First-principles data

| crystal | case | theory | remark | change in the capacitor's total energy on going from the polar film to this phase [meV per formula unit] |
|---|---|---|---|---|
| shorted capacitor of tetragonal (P42/nmc) HfO2 (100) between RuAl(110) electrodes | 8 cation planes thick, clamped to the polar phase's lattice, pseudocubic indices, fourfold axis in the plane along the polar phase's long axis, CsCl-type RuAl strained to fit the film, abrupt single-domain model | PBEsol with a finer k-mesh on r²SCAN+rVV10 geometries | not checked against measurements; the film's middle turned polar | 20 |
| a shorted capacitor of tetragonal (P42/nmc) Hf0.5Zr0.5O2 (100) between N-ended TiN(111) electrodes | 8 cation planes thick, ordered alloy, clamped to the polar phase's lattice, pseudocubic indices, fourfold axis in the plane along the polar phase's long axis, rock-salt TiN strained to fit the film, abrupt single-domain model | LDA on r²SCAN+rVV10 geometries | not checked against measurements; the film didn't stay uniform, so its phase and any polarization are only the starting ones; an electrode reconstructed; an electrode reconstructed in the reference capacitor | 93 |